First-principles data

hydroxylated α-Al2O3(0001), with 15.3 bridging OH per nm², reaction O-H* + Ni(iPr-amd)2 → O-Ni(iPr-amd)* + HiPr-amd (first ligand exchange; iPr-amd = N,N'-diisopropylacetamidinato), 1.37 nm² cell by r²SCAN+rVV10 (remark: not checked against measurements) => E_ads before reaction (negative = bound) -1.48 eV, reaction energy with both reactants and products at infinite separation -0.15 eV, reaction energy from separated reactants to separated products, best site found -0.68 eV, reaction energy from separated reactants to adsorbed products, before desorption -1.39 eV, desorption energy of the volatile product 1.24 eV
amorphous InZnO_x (In/Zn = 5/1), Zn atom (bonded to 4 O; 3.84 Å from the defect) at an O vacancy (charge 0; the missing O was bonded to 3 In and 1 Zn; nearest metals In at 2.1 Å, Zn at 2.1 Å, In at 2.1 Å, In at 2.4 Å and In at 3.8 Å) by r2SCAN (remark: not checked against measurements; a learned potential made the glass; it may ionize in a larger cell; with the core hole its sign may differ) => initial-state Zn 1s core-level binding energy shift relative to the Zn average in the defect-free film 0.36 eV, initial-state Zn 1s core-level binding energy shift relative to the same atom in the defect-free structure 0.12 eV
initially unpassivated, dimerized diamond (100) in the symmetric (2×1) structure, after adsorbing 11.9 chlorine atoms per nm², removal of one surface atom as CCl(g), cell area 1.01 nm² by RPBE//r²SCAN+rVV10 (remark: not checked against measurements; an upper bound; r2SCAN+rVV10's magnetism here may be an artefact) => energy cost of removal at the easiest site found, with any ligands abstracted from the surface 5.23 eV
wurtzite InN in P63mc, Hf on In's site, charge +1, no free-carrier scattering, 1e20 defects/cm³ by HSE06 (partly with r²SCAN force constants) + T-matrix and Boltzmann transport (remark: the same calculation in r2SCAN missed its lab check on dopants that give free carriers; the defect's scattering is probably a little low) => mean phonon scattering rate at 0.5 THz due solely to defect-induced IFC changes 0.0028 ns⁻¹, mean phonon scattering rate at 1 THz due solely to defect-induced IFC changes 0.047 ns⁻¹, mean phonon scattering rate at 1.5 THz due solely to defect-induced IFC changes 0.25 ns⁻¹, mean phonon scattering rate at 2 THz due solely to defect-induced IFC changes 0.87 ns⁻¹, mean phonon scattering rate at 3 THz due solely to defect-induced IFC changes 7.7 ns⁻¹, mean phonon scattering rate at 4 THz due solely to defect-induced IFC changes 22 ns⁻¹
SiHMe3 adsorbed on Si(111), with one CH3 on each top Si atom, coverage 0.87 × 10¹⁴ cm⁻², molecular state by r²SCAN+rVV10 => shortest nonbonded H···H distance between adsorbate and surface 2.35 Å
amorphous In-Zn oxide (In:Zn = 2:1), O atom (bonded to 4 In; 2.75 Å from the defect) at interstitial H (charge -1; as H on metal; nearest metals In at 1.9 Å, In at 2.0 Å, In at 2.2 Å, In at 3.0 Å and Zn at 3.3 Å) by HSE06 on r²SCAN geometries (remark: such values missed their lab check; a learned potential made the glass; usually not the lowest form at this charge; includes a lasting rearrangement of the glass) => ¹⁷O C_Q 1.92 MHz
amorphous In-Ga-Zn oxide (In:Ga:Zn = 2:1:1), O atom (bonded to 2 In and 2 Zn; 2.47 Å from the defect) at an O vacancy with one H 2.6 Å away (charge -1; as H on metal; the missing O was bonded to 1 In, 1 Ga and 2 Zn; the metals nearest to the vacant site are Ga at 1.6 Å, In at 1.7 Å, Zn at 2.2 Å, Zn at 2.3 Å and Zn at 3.6 Å) by HSE06 on r²SCAN geometries (remark: such values missed their lab check; a learned potential made the glass; metals trap two of the electrons, and in HSE06 such forms are almost never as stable as charge +1) => ¹⁷O C_Q 1.97 MHz
bimolecular oxidative-addition reaction between Ru(CO)₃(g) and SiHCl₃(g) producing RuH(SiCl₃)(CO)₃(g) by ωB97X-D3(BJ) => Hirshfeld partial charge on the Ru atom of the first reactant 0.20 e, length of the reacting Si–H bond in the second reactant 1.47 Å, MBO of the reacting Si–H bond in reactant 2 0.94, Hirshfeld (stockholder) charge of silicon in the second reactant 0.35 e
polar orthorhombic Hf₀.₅Zr₀.₅O₂ (space group 29) with cation-site Sr at 3.12% and compensating O vacancies on 1.56% of the O sublattice, (001) film, -2% biaxial strain, Zr₁₆Hf₁₅SrO₆₃ SQS cell, homogeneous polarization switching via Pbcm with O crossing the cation planes by r2SCAN (remark: not checked against measurements) => ferroelectric switching barrier 139.2 meV per formula unit, energy offset of the reversed-polarization state from the starting state, without dopant migration 0.7 meV per formula unit, switched charge density along c divided by two (Ps) 64.6 μC cm⁻²
polar orthorhombic hafnium oxide in Pca2₁, orthorhombic, Si–vacancy defect pair (Si_Hf–Va_O), charge -3, spin 1/2, on the O site with 3 Hf at a mean 2.10 Å, about C1 symmetry, nucleus: O with 4 Hf at 2.14 to 2.23 Å, 3.47 Å from the atom with the most spin by DD-PBE0 on HSE06 geometries (remark: the electron may be partly the host's own) => a_iso(¹⁷O) -13.9 MHz, axial component of the ¹⁷O hyperfine tensor, (A∥ − A_iso)/2 -5.23 MHz, ¹⁷O NQCC 1.25 MHz, net unpaired spin inside the atomic Voronoi polyhedron 0.062 electrons
Gd-doped monoclinic Hf₀.₇₅Zr₀.₂₅O₂ (P21/c) with Gd on 12.5% of cation sites and charge-compensating vacancies on 3.12% of O sites, stress-free, Hf₂₁Zr₇Gd₄O₆₂ SQS supercell, one configuration by LDA => mean static dielectric constant at fixed strain 17.8, minimum principal value of the static relative permittivity tensor at fixed strain 15.3, ε2^S (static, ε1^S ≤ ε2^S ≤ ε3^S, principal values) 18.3, largest eigenvalue of the static dielectric tensor at fixed strain 19.9
polar o-Hf₀.₅Zr₀.₅O₂ co-doped on the cation sublattice with Al (6.25%) and Ta (6.25%), (001) epitaxial film, biaxial strain of -2%, alloy modelled by one Hf₁₄Zr₁₄Al₂Ta₂O₆₄ SQS, spatially uniform switching where the spacer layers turn polar and the polar layers turn into spacers by r²SCAN+rVV10 (remark: not checked against measurements) => ferroelectric switching barrier 70.9 meV per formula unit, energy offset of the reversed-polarization state from the starting state, without dopant migration 9.7 meV per formula unit, switched charge density along c divided by two (Ps) 56.9 μC cm⁻²
aqueous cleavage of the Si-C bond of Si(OH)F2-CH2SiH3 (a cluster model of SiC or SiCO) by water (helped by ethylenediamine), extra explicit waters: 3, etchant: 1 M, mechanism: associative by LC-ωPBE-D3(BJ)/SMD//B3LYP-D4 (remark: this method missed its lab check) => G_rel of the reactant complex (RC) at 25 °C, with the infinitely separated reactants set to zero -12.2 kJ/mol, Gibbs free energy of the first transition state (Si-O bond formation and H transfer) relative to the separated reactants at 25 °C 46.4 kJ/mol, ΔG(INT) vs. separated reactants (adduct, 25 °C) -15.0 kJ/mol, Gibbs free energy change from the separate reactants to transition state 2 (Si–C bond rupture with 2 H transfers) at 25 °C 123.0 kJ/mol, ΔGPC relative to isolated reactants (T = 25 °C) -88.1 kJ/mol
Ir (iridium) in Fm3̄m, cubic, cleavage fracture on a (111) plane decorated with Hf_Ir substitutional defects, Γ_Hf = 3.91 nm⁻² (1 per 4 primitive 2D cells), cell charge q = 0, cleaved between atomic planes spaced by 2.22 Å by r²SCAN+rVV10 on r²SCAN geometries (remark: not checked against measurements) => ideal work of separation to form two relaxed surfaces 5.82 J m-2
gaseous RuO4, name: ruthenium tetroxide by B2GP-PLYP-D3(BJ)//ωB97X-D3(BJ) (remark: not checked against measurements; the double hybrid and the other functionals disagree; this method's vertical and adiabatic electronic energies are in an impossible order, so at least one is poor) => first VDE of the corresponding monoanion 2.03 eV
baddeleyite (zirconia), C–N defect pair (C_O–N_O), charge +3, at a 3-fold site of O, C1 symmetry, atom: the defect's N, with 1 C and 3 Zr as neighbours by r2SCAN => ωE (stiffest axis, all other atoms clamped) 1422 cm-1, ν̃_E (intermediate-stiffness axis, all other atoms fixed) 378 cm-1, lowest vibrational wavenumber from the single-atom partial Hessian (all other atoms frozen) 348 cm-1
N on O's site in amorphous Ga-Zn oxide (Ga:Zn = 5:1), mean over sites by HISS (remark: a learned potential made the glass; not checked against measurements, and a related check on crystals missed; a single hole may be bound too weakly) => correlation energy U including structural relaxation 0.34 eV
rutile MgF2 in P42/mnm, O on F's site, with the pure elements as reservoirs by HSE06 (remark: not checked against measurements) => defect formation energy of the +3 charge state for EF at the valence band edge 1.96 eV
a bilayer of GaSe-type Ga2SeTe (Se-Ga-Ga-Te from the bottom) on ZrSe2 midway between AbC AbbA and AbC BccB stacking, sites lettered from the bottom, anions in capitals, strained to a common lattice by optB86b-vdW (remark: not checked against measurements; rough, as the gap is nearly or fully closed) => Δφ (electrostatic potential in vacuum, above minus below) 406.2 mV
TiAl (titanium aluminide) in P4/mmm, tetragonal, L1_0 phase compressed along [110] with lateral and shear stresses relaxed by r2SCAN (remark: past the first instability in r2SCAN) => compressive Cauchy stress at a compressive strain of 26% 114.9 GPa, compressive Cauchy stress at a compressive strain of 28% 138.6 GPa, compressive Cauchy stress at a compressive strain of 30% 170.2 GPa
α-cristobalite SiO2(101) with 4.9 single silanols per nm², reaction O-Ti(C5H5)(NMe2)2* + O3 → O-Ti(NMe2)2(C5H5O3)* (oxidant's insertion; following O-H* + TiCp(NMe2)3 → O-Ti(C5H5)(NMe2)2* + HNMe2; the grafted Ti is bonded to one O of the surface), 1.63 nm² cell by transition-state theory on r²SCAN+rVV10 (remark: not checked against measurements; a higher saddle may lie on the way; one determinant describes ozone poorly) => log10 of the reaction rate per free site in s⁻¹ from the gas at 1 Torr and 300 °C 3.2, log10 of the reaction rate per free site in s⁻¹ from the gas at 1 Torr and 400 °C 2.9
O interstitial near the amorphous Al₂O₃/bixbyite In₂O₃(001) interface, 2.7 Å into the amorphous Al₂O₃ layer from interface #2, charge-+2 geometry bonded to 1 Al + 1 In + 1 O, charge--2 geometry bonded to 2 Al + 2 In by HSE06 (remark: one site in one model; shallow levels aren't counted; its depth differs with its charge) => equilibrium charge state (EF at the VBM of bixbyite-phase In₂O₃) 2 e, lowest-energy charge state when the Fermi level lies at the conduction band edge of bixbyite In₂O₃ 0.00 e
IrO₂ (iridium oxide) in P4₂/mnm, tetragonal, Pdᵢ migration by r2SCAN => q_Bader(Pd) at the transition state 0.66 e, μ(Pd) at the transition state 0 Bohr magnetons, transition-state relaxation volume 12.2 Å^3, shortest Pd-O interatomic distance at the saddle point 2.02 Å, shortest Pd-Ir interatomic distance at the saddle point 2.45 Å
amorphous GaZnO_x (Ga/Zn = 1/1), mean spectrum of 8 random O atoms, pristine structure from quench run 6, 1 eV line broadening, absolute energy scale set by the measured peak of ZnO by r²SCAN with half a core hole (remark: such values missed their lab check; a learned potential made the glass) => O K-edge XANES onset energy at σ = 0.25 Mb 532.53 eV, spectral centroid Ec of the oxygen K-edge absorption in the range 528 to 548 eV 539.06 eV, position of the 1st of 2 absorption peaks at the O K edge 535.6 eV, hν at the 2nd of 2 O K-edge absorption maxima 537.5 eV
Mn_2 on clean Ta-terminated θ-TaN(0001), most stable configuration found, no reaction with the surface by RPBE (remark: the same calculation in r2SCAN+rVV10 missed its lab check; its magnetic state differs between methods) => binding energy per atom relative to isolated adatoms (positive = bound) -0.07 eV, adatom detachment energy (one atom, final state an isolated adatom) -0.15 eV, cohesive energy per atom of the adsorbed cluster, including its bonding to the surface, vs. free atoms (positive = bound) 2.94 eV
surface reaction HCOOH_ads → HCOO_ads + H_ads on Mo(321) with 5.4 × 10¹⁴ cm⁻² of preadsorbed I, A = 1.11 nm² by rev-vdW-DF2 (remark: this method missed its lab check on clean surfaces' barriers; any barrier to entering the layer is left out) => Ea,app (from the gas-phase reactant) -0.21 eV
4H-silicon carbide in P6₃mc, hexagonal, Be–Be defect pair (Be_Si–Be_Si), ground-state configuration in each charge state by HSE06 (remark: it may have changed its form; not checked against measurements) => strain-induced shift in formation energy under -2% in-plane biaxial strain on (001), charge state q = 0 -351 meV, strain-induced shift in formation energy under +2% in-plane biaxial strain on (001), charge state q = 0 -18 meV
1T-hafnium disulfide, Ag on the Hf site (Ag_Hf) by r²SCAN+rVV10 with HSE06 band edges (remark: a lower state may be missing) => lowest stable charge state q -3 e
bixbyite indium oxide in Ia3̄, cubic, Mo–Si defect pair (Mo_In–Si_In), charge +2, spin 1, on the In site with 6 O at a mean 2.19 Å and the In site with 6 O at a mean 2.19 Å, about C1 symmetry, nucleus: In with 6 O at 2.13 to 2.29 Å, 3.34 Å from the atom with the most spin by HSE06 (remark: the isotropic part lacks core polarization) => A_iso(¹¹⁵In) 115 MHz, anisotropic ¹¹⁵In hyperfine interaction constant b (A∥ = a + 2b) 2.30 MHz
Sc solute occupying a host-atom site in the Σ5 (210)/[001] symmetric tilt GB of fcc Cu, areal density of 1 Sc per 0.14 nm² of interface, extension normal to the interface at 0 K, in-plane cell vectors frozen, 30-site bicrystal, minimum width 3.6 Å, interfaces 12 Å apart, strain relative to the Sc-free bicrystal length, tensile stress positive by RPBE (remark: not fully relaxed; a rearranged structure's, as it has already given way in part) => normal stress at 30% elongation 6.5 GPa
non-crystalline In–Ga–Zn oxide with [In]:[Ga]:[Zn] = 5:1:6, Zn atom (bonded to 4 O at 1.92 to 2.03 Å) (the higher in coupling of 2 such), undefected host, quenched structure no. 6 by r2SCAN (remark: such values missed their lab check; a learned potential made the glass) => C_Q (e²qQ/h) of ⁶⁷Zn 12.4 MHz, asymmetry parameter of the nuclear quadrupole interaction 0.81
O vacancy near the interface of a HfO₂ and SiO₂ bilayer on Si(110), HfO₂ outermost, 1.9 Å into the amorphous SiO2 from interface 1, the upper (110) face of Si against SiO2, at a site bonded to 2 Si, Fermi level at the VBM of Si, against O2 molecules by HSE06 (remark: one site in one model; the defect moves or rebonds away from this site; not converged with the cell's size; not checked against measurements) => formation energy of the defect with charge q = +2 5.21 eV